Simulation summary

intermetallic CuAl$_{2}$ (I4/mcm, tetragonal), solute Nb atoms, chemical potentials bounded by the elemental phases or spontaneous vacancy formation, competing compounds not considered by r2SCAN (remark: this method missed its lab check) => equilibrium E$_{a}$ for Al-vacancy-assisted diffusion from the ground-state site, Cu-rich 1.89 eV, equilibrium activation energy Q for diffusion via Al vacancies in the Al-rich limit, measured from its lowest-energy site 2.13 eV
PtAl2 (Fm-3m), dissolved Ca, rich limits set by the pure elements or spontaneous vacancies, ignoring other compounds by RPBE on r²SCAN geometries (remark: the same calculation in r2SCAN missed its lab check) => equilibrium E$_{a}$ for Al-vacancy-assisted diffusion from the ground-state site, Pt-rich 1.08 eV, equilibrium activation energy Q for diffusion via Al vacancies in the Al-rich limit, measured from its lowest-energy site 2.48 eV